r2SCAN meta-GGA gives Be-doped Ge (Fd-3m, 6.8×10²⁰ cm⁻³, 1.56 at.% substitutional Be) (non-SOC calculation, ordered array of neutral impurities, host at its undoped r2SCAN lattice constants, conduction band edge defined at L) (remark: not checked against measurements) a free-hole count per dopant of 2.

TASK on r²SCAN+rVV10 geometries gives γ-InSe (R3m) with 2 % of the Se atoms substituted by P, i.e. 3.4×10²⁰ P per cm³ (bulk layered crystal, periodic neutral dopants, site beside 3 In (lower half of its layer, along z), undoped r2SCAN+rVV10 lattice, site symmetry 3m, no SOC) (remark: not checked against measurements; another form is close in energy, and other methods may prefer it) a free-hole count per dopant of 1.

r2SCAN meta-GGA predicts that GaAlAs₂:Cd (P-4m2, [Cd] = 3.4×10²⁰ cm⁻³, 3.12% of Al sites) (ordered alloy, periodically repeated neutral dopants, lattice constants fixed at the undoped r2SCAN values, no SOC) (remark: not checked against measurements) has a free-hole count per dopant of 1.

HSE06 on r²SCAN geometries predicts that Zn-doped InSb (F-43m, 9.0×10²⁰ cm⁻³, 6.25% of In sites substituted) (ordered doping with neutral centers, lattice parameters constrained to undoped r2SCAN+rVV10 values, excluding spin-orbit coupling) (remark: not checked against measurements) has a free-hole count per dopant of 1 and a calculated bandgap of the undoped material of 0.320 eV.

TASK on r²SCAN+rVV10 geometries gives 2H-MoS₂ (space group P63/mmc) with As replacing 1.56% of the S atoms (5.8×10²⁰ cm⁻³) (bulk layered material, ordered neutral dopants, lattice constants fixed at pristine r2SCAN+rVV10 values, SOC neglected) (remark: not checked against measurements) a free-hole count per dopant of 1.

r2SCAN meta-GGA gives BAs (F-43m) with Si on 6.25% of the As sites (2.3×10²¹ cm⁻³) (periodic array of neutral dopants, at the undoped r2SCAN lattice, no spin-orbit coupling) (remark: not checked against measurements) a free-hole count per dopant of 1.

HSE06 on r²SCAN geometries predicts that InAlP2 (P-4m2) with Be on 6.25% of the Al sites (6.8×10²⁰ cm⁻³) (ordered alloy, periodic array of neutral dopants, at the undoped r2SCAN lattice, no spin-orbit coupling) (remark: not checked against measurements) has a free-hole count per dopant of 1 and a calculated bandgap of the undoped material of 2.267 eV.

HSE06 on r²SCAN geometries gives Si₃Ge:Tl (P-4m2, [Tl] = 3.8×10²⁰ cm⁻³, 3.12% of Ge sites) (ordered alloy, periodically repeated neutral dopants, lattice constants fixed at the undoped r2SCAN values, no SOC) (remark: not checked against measurements) a free-hole count per dopant of 1 and a calculated bandgap of the undoped material of 0.905 eV.

HSE06 on r²SCAN geometries gives the F-43m phase of BP with C-for-P substitution at 6.25% of the P positions (doping level 2.7×10²¹ cm⁻³) (periodic dopants in the neutral charge state, lattice vectors of the r2SCAN-relaxed undoped host, spin-orbit effects omitted) (remark: not checked against measurements) a free-hole count per dopant of 1 and a calculated bandgap of the undoped material of 1.964 eV.

HSE06 on r²SCAN geometries gives ZnTe (F-43m) with Li on 6.25% of the Zn sites (1.1×10²¹ cm⁻³) (periodic array of neutral dopants, at the undoped r2SCAN+rVV10 lattice, no spin-orbit coupling) (remark: not checked against measurements) a free-hole count per dopant of 1 and a calculated bandgap of the undoped material of 2.283 eV.

TASK on r²SCAN geometries predicts that the F-43m phase of BP with Si-for-P substitution at 3.12% of the P positions (doping level 1.3×10²¹ cm⁻³) (periodic dopants in the neutral charge state, lattice vectors of the r2SCAN-relaxed undoped host, spin-orbit effects omitted) (remark: not checked against measurements) has a free-hole count per dopant of 1.

HSE06 on r²SCAN geometries gives the F-43m phase of ZnSe with Li-for-Zn substitution at 6.25% of the Zn positions (doping level 1.4×10²¹ cm⁻³) (periodic dopants in the neutral charge state, lattice vectors of the r2SCAN-relaxed undoped host, spin-orbit effects omitted) (remark: not checked against measurements) a free-hole count per dopant of 1 and a calculated bandgap of the undoped material of 2.377 eV.

LAK on r²SCAN+rVV10 geometries gives 2H-WS2 (P63/mmc) with Sb on 1% of the S sites (3.7×10²⁰ cm⁻³) (bulk layered crystal, periodic array of neutral dopants, at the undoped r2SCAN+rVV10 lattice, no spin-orbit coupling) (remark: not checked against measurements) a free-hole count per dopant of 1.

TASK on r²SCAN geometries predicts that InAlP₂:Zn (P-4m2, [Zn] = 6.8×10²⁰ cm⁻³, 6.25% of Al sites) (ordered alloy, periodically repeated neutral dopants, lattice constants fixed at the undoped r2SCAN values, no SOC) (remark: not checked against measurements) has a free-hole count per dopant of 1.

LAK on r²SCAN geometries predicts that GaP (F-43m) with Ge on 3.12% of the P sites (7.7×10²⁰ cm⁻³) (periodic array of neutral dopants, at the undoped r2SCAN lattice, no spin-orbit coupling) (remark: not checked against measurements) has a free-hole count per dopant of 1.